We ran RPBE on r²SCAN geometries on interstitial Cu in RuSi (ruthenium monosilicide) (Pm-3m, cubic) (remark: not checked against measurements) and found that its solution energy (against bulk Cu) is 5.97 eV.